Calculated properties

PET-OMat-S (machine-learned potential) gives a Hᵢ⁰ center in tetragonal Zr₄RhCo [I422, No. 97] (24-atom cell, from the pure elements) a formation energy E_f of -0.72 eV.
DFT (r2SCAN) predicts that a Hf_Zr center (site 1 of 2) in hexagonal MgZr₆Sn [P6̄m2, No. 187] (1 in 18) has a near-Fermi-level density of states (DOS, window half-width ≈ 0.4 eV) of 0.840 states/eV per atom.
DFT (LDA) predicts that the (110) surface of TiFeCuAl [F-43m] (4.1 Å film) has a near-Fermi-level density of states (DOS, window half-width ≈ 0.2 eV) of 1.101 states/eV per atom.
rVV10 gives Nb substituting for Zr (site 1 of 2) in HfZrSe2Te2 [P3m1] (1 in 6) a substitution energy of 1.87 eV.
DFT (r2SCAN) predicts that a neutral Nb-on-Ti antisite in TiNbMoGa [P4mm] (32-atom cell) has an average outward movement of the atoms coordinating the defect site of 0.012 Å and a maximum atomic displacement in the host lattice of 0.030 Å.
hybrid DFT (HSE06) gives the (110) facet of cubic Ba₂AuSb [Fm3̄m, No. 225] (5.7 Å film) an electron affinity (EA) of 2.31 eV.
DFT (r2SCAN) predicts that the (10-10) surface of GdPt2In [P63/mmc] (11.8 Å film) has a workfunction of 3.71 eV.
DFT (LDA) predicts that a Sb_Cu center in cubic copper(I) tetracyanoborate [P4̄3m, No. 215] (1 in 4) (remark: doubtful: it includes the strain energy of another functional's geometry) has a substitution energy of 3.10 eV.
DFT (LDA) gives the (11-20) surface of InGaTe [P3m1] (6.2 Å film) a workfunction of 3.96 eV.
DFT (r2SCAN) gives orthorhombic Ag₂CrGaF₈ [Cmmm, No. 65] a ΔH_f of -2.35 eV/atom.
DFT (PBEsol) gives a P_Se center in monoclinic Cd₆S₅Se [P2/m, No. 10] (1 in 4) a near-Fermi-level density of states (DOS, window half-width ≈ 0.4 eV) of 0.241 states/eV per atom.
DFT (r2SCAN) predicts that Nb5PdSe8 [Pm] (middle pair) has a unit-cell parameter a of 10.01 Å, a b lattice parameter of 7.032 Å, a lattice constant c of 9.875 Å and a shortest Pd–Pd distance of 3.516 Å.
DFT (r2SCAN) predicts that rhombohedral PdAuIn [R3̄m, No. 166] has a volume of 19.5 Å³/atom.
TM predicts that F substituting for S (6-fold site) in Nb3S4 [P63/m] (1 in 16) has a near-Fermi-level density of states (DOS, window half-width ≈ 0.4 eV) of 0.440 states/eV per atom.
DFT (r2SCAN) predicts that a vanadium substitutional on W in orthorhombic tungstia [Pbcm, No. 57] (1 in 8) (remark: doubtful: the moment doesn't fit the electron count, so bands are partly filled on this k-mesh) has a total spin moment per cell of 0.784 μB and a largest local magnetic moment (spin contribution) of 0.086 μB.
DFT (r2SCAN) gives monoclinic ScAlTaNbO₈ [Cm, No. 8] a ΔH_f of -3.28 eV/atom.